{"compound": "Nb5Si4", "space_group": "P63/mcm", "system": "lead on the silicon site (8-fold site), 1 in 16", "method": "r2SCAN+SOC", "energy of substitution [eV]": 4.08}
{"compound": "Ge2SbAsF10", "space_group": "P1", "method": "SCAN", "harmonic average of the effective mass of holes over crystal directions [m_0]": 3.516}
{"compound": "S3SeTaW", "system": "nitrogen on the sulfur site (site 1 of 3) in a sheet, 1 in 18", "method": "r2SCAN+SOC", "remark": "doubtful", "workfunction [eV]": 5.68}
{"compound": "ordered In0.5Ga0.5Se", "space_group": "P-6m2", "system": "magnesium on the gallium site (next to 1 In and 3 Se), 1 in 12", "method": "HSE06+D3(BJ)", "calculated largest energy gap near the Fermi level [eV]": 0.753, "calculated energy of the lowest unoccupied state relative to the highest occupied state [eV]": 0.130, "net spin magnetisation per cell [Bohr magnetons]": 1, "maximum atom-resolved spin moment [Bohr magnetons]": 0.137}
{"compound": "Cu2MnGeSe4", "space_group": "I-42m", "method": "HISS", "maximum atom-resolved spin moment [Bohr magnetons]": 4.569}
{"compound": "HgSe2TeZn2", "space_group": "P3m1", "method": "r2SCAN", "volume per atom [Å3/atom]": 26.8}
{"compound": "IrRuY4", "space_group": "C2/c", "system": "neutral yttrium-site vacancy (12-fold site), 24-atom cell", "method": "r2SCAN+SOC", "density of states within about 0.4 eV of the Fermi energy [states/eV per atom]": 0.690}
{"compound": "epsilon-tantalum nitride", "space_group": "P-62m", "system": "(10-10) face, 16.5 Å film", "method": "WC", "density of states within about 0.2 eV of the Fermi energy [states/eV per atom]": 0.242}